A15 Ta3Sn by PET-MAD-S 1.6 (machine-learned potential) => enthalpy of formation -0.08 eV atom⁻¹
ilmenite-type ZnTiO3 by DFT (PBE) => enthalpy of formation -2.36 eV atom⁻¹ [measured: formation enthalpy = -309.1 kcal/mol (298 K)]
O3 Sn1 Zn2 (I4/mmm) by DFT (PBEsol) => enthalpy of formation -1.02 eV atom⁻¹
ordered AlP0.25Sb0.75 (R3m) by r2SCAN meta-GGA => enthalpy of formation -0.31 eV atom⁻¹
W2IrPt (Pmm2) by r2SCAN meta-GGA => enthalpy of formation -0.28 eV atom⁻¹
Cs1 K2 P1 (Fm-3m) by WC => enthalpy of formation -0.20 eV atom⁻¹
C3 V2 Zr1 (I4/mmm) by DFT-LDA => enthalpy of formation -0.45 eV atom⁻¹
ordered Cd0.75Hg0.25S (Cm) by DFT (PBEsol) => enthalpy of formation -0.51 eV atom⁻¹
Mo1 N4 Zr3 (P-6m2) by r2SCAN meta-GGA => enthalpy of formation -1.41 eV atom⁻¹
Sc6InSnC2 (Fm-3m) by DFT-LDA => enthalpy of formation -0.84 eV atom⁻¹
stishovite (SiO2) (P42/mnm) by DFT (PBEsol) => enthalpy of formation -2.81 eV atom⁻¹ [measured: formation enthalpy = -874.4 kJ/mol (stishovite, 298 K)]
Ru2Ti3 (I4/mmm) by DFT (PBEsol) => enthalpy of formation -0.64 eV atom⁻¹
Ti4Mo2CN (P-3m1) by DFT (PBE) (remark: doubtful: it includes the strain energy of another functional's geometry) => enthalpy of formation -0.62 eV atom⁻¹
ordered Ge0.75Si0.25 (P-4m2) by MS2 => enthalpy of formation 0.03 eV atom⁻¹
Al1 Ta1 (P-3m1) by SevenNet-l3i5 (machine-learned potential) => enthalpy of formation -0.04 eV atom⁻¹ [measured: Al1 Ta1 (phase not stated): formation enthalpy = -19.2 kcal/mol (298 K)]
Al1 As1 B1 N1 (R3m) by PET-OMat-S (machine-learned potential) => enthalpy of formation -0.58 eV atom⁻¹
HfNb3C4 (Pm-3m) by PET-OMAD-S (machine-learned potential) => enthalpy of formation -0.74 eV atom⁻¹
Al2 As2 In1 N1 (I-4m2) by r2SCAN meta-GGA => enthalpy of formation -0.49 eV atom⁻¹
L10 NiCu (P4/mmm) by DFT-LDA (remark: doubtful: it includes the strain energy of another functional's geometry) => enthalpy of formation 0.04 eV atom⁻¹
CuAl5 (P2/m) by MACE-MPA-0 (machine-learned potential) => enthalpy of formation -0.02 eV atom⁻¹
TaNbN (P3m1) by DFT (PBEsol) => enthalpy of formation -0.95 eV atom⁻¹
Al5 Nb1 Ti2 (P4/mmm) by DFT (PBE) (remark: doubtful: it includes the strain energy of another functional's geometry) => enthalpy of formation -0.39 eV atom⁻¹
Nb1 W7 (Pm-3) by DFT (PBE) => enthalpy of formation 0.12 eV atom⁻¹
Ag1 In1 (P3m1) by DFT (PBE) => enthalpy of formation 0.06 eV atom⁻¹